First-principles data

BaAgAuTe2 (No. 67) by PET-OMAD-S (machine-learned potential) (remark: without LO-TO splitting) => highest phonon wavenumber at q = 0 (without LO–TO splitting) 198 cm-1